Simulation summary

Task: estimate the SCAN result for ordered K1.5Na0.5Te (P-4m2, tetragonal).
Answer: energy of mixing from K2Te and Na2Te in the Fm-3m structure 30.68 meV/atom